formula & space group & system & theory & remark & result \\
\hline
tantalum tungsten nitride (TaWN$_{2}$) & P-3m1 & cell parameters taken from TaNbN$_{2}$ & PBEsol & - & density of states within about 0.4 eV of the Fermi level 0.373 states/eV per atom \\
C$_{5}$P$_{4}$ & R3c & - & PET-MAD-S 1.6+D3(BJ) (machine-learned potential) & - & elastic constant C44 3.83 GPa; Poisson's ratio (Hill average) 0.167 \\
Ir-Co compound IrCo$_{8}$ & I4/mmm & - & PET-OMat-S (machine-learned potential) & without LO-TO splitting & highest zone-center phonon frequency 258 cm⁻¹ \\
Cd$_{5}$BeSe$_{4}$Te$_{2}$ & P3m1 & - & PBEsol & - & lowest optical phonon at the zone centre (negative if imaginary) 16.04 cm⁻¹ \\
Cd3S2Te & Immm & - & PET-OMAD-S (machine-learned potential) & - & volume 22.2 Å³ per atom \\
strontium copper oxide (SrCu$_{2}$O$_{3}$) & Pmmn & +0.8% (010) biaxial strain & r2SCAN & - & density of states within about 0.4 eV of the Fermi level 0.294 states/eV per atom \\
CeMg2Si2-type BaPd$_{2}$As$_{2}$ & - & external pressure of 3 GPa & r2SCAN & - & density 7.795 g/cm³; mean distance to the nearest neighbour 2.716 Å; shortest distance from Pd to another atom 2.542 Å \\
Ge2Si2C & Imm2 & -1.2% biaxial strain in the (100) plane & r2SCAN & - & density of states within about 0.2 eV of the Fermi level 0.058 states/eV per atom; energy relative to the unstrained cell 3.465 meV/atom; mean in-plane stress, positive in tension -2.775 GPa \\
Nb7Cr & I4/mmm & - & LDA (VWN) & - & density of states within about 0.2 eV of the Fermi level 1.317 states/eV per atom \\
Mg-In compound MgIn$_{2}$ & I4/mmm & - & PBEsol & - & volume 23.5 Å³ per atom \\
calcium tin sulfide (CaSn$_{2}$S$_{3}$) & P-3m1 & - & HISS & - & volume 24.3 Å³ per atom \\
Pd-In compound Pd$_{3}$In$_{2}$ & P-3m1 & - & r2SCAN & - & density of states within about 0.2 eV of the Fermi level 0.450 states/eV per atom \\